## Pd₅PbBi in Cm, No. 8, (001) face
RPBE results
remark: relaxed again to a volume 12% larger than its try's
adsorption energy of O by RPBE: 2.08 eV
adsorption energy of OH by RPBE: 0.70 eV
adsorption energy of O less that of OH by RPBE: 1.38 eV

## GaSn₂Sb in I-42d, No. 122, (001) face
RPBE results
remark: relaxed again to a volume 10% larger than its try's
adsorption energy of O by RPBE: 0.15 eV
adsorption energy of CO by RPBE: -0.20 eV
adsorption energy of O less that of CO by RPBE: 0.35 eV

## YPd₄AgHg in I-4m2, No. 119, (112) face
RPBE results
adsorption energy of O by RPBE: 0.47 eV

## CoNi₂ in R-3m, No. 166, (0001) face, slab: large
RPBE results
adsorption energy of O by RPBE: 0.54 eV

## CuPt₇Sn₈Te₈ in P1, No. 1, (001) face
RPBE results
adsorption energy of O by RPBE: 0.62 eV
adsorption energy of CO by RPBE: -0.63 eV
adsorption energy of O less that of CO by RPBE: 1.25 eV

## FeNi₂ in I4/mmm, No. 139, (103) face, slab: large
RPBE results
adsorption energy of O by RPBE: -0.20 eV

## Pd₃Cu₂₂Ag₂Au₉ in C2/m, No. 12, (001) face, slab: large
RPBE results
adsorption energy of O by RPBE: 2.82 eV
adsorption energy of OOH by RPBE: 4.43 eV
adsorption energy of O less that of OOH by RPBE: -1.61 eV

## MnFe₄Hg in P4/nmm, No. 129, (001) face
RPBE results
adsorption energy of O by RPBE: 2.29 eV

## pyrite-type rhodium diselenide, (100) face, slab: large
RPBE results
adsorption energy of O by RPBE: 2.05 eV
adsorption energy of OOH by RPBE: 3.93 eV
adsorption energy of O less that of OOH by RPBE: -1.87 eV

## ThPt3 in Cmcm, (130) surface
RPBE results
adsorption energy of O by RPBE: -1.32 eV
adsorption energy of CO by RPBE: -1.25 eV
adsorption energy of O less that of CO by RPBE: -0.07 eV

## WRu₂Os in Cmcm, No. 63, (001) face
RPBE results
adsorption energy of O by RPBE: -0.84 eV
adsorption energy of N by RPBE: -1.22 eV
adsorption energy of N less that of O by RPBE: -0.38 eV

## BiNiPd₂Te₃ in P3m1, No. 156, (0001) face
RPBE results
adsorption energy of O by RPBE: 1.76 eV
adsorption energy of OH by RPBE: 1.10 eV
adsorption energy of O less that of OH by RPBE: 0.65 eV

## RhPt2 in Immm, (013) surface, slab: large
RPBE results
adsorption energy of O by RPBE: 0.78 eV
adsorption energy of OH by RPBE: 0.45 eV
adsorption energy of O less that of OH by RPBE: 0.33 eV

## hafnium tritelluride in P2₁/m, No. 11, (001) face
RPBE results
adsorption energy of O by RPBE: 1.31 eV

## Mn₂Co₂Ni₂SnGe in R-3m, No. 166, (01-18) face
RPBE results
adsorption energy of O by RPBE: -0.27 eV
adsorption energy of C by RPBE: 1.55 eV
adsorption energy of C less that of O by RPBE: 1.81 eV

## Mn2FeRh3PdIn in Pmn21, (010) surface
RPBE results
adsorption energy of O by RPBE: 0.61 eV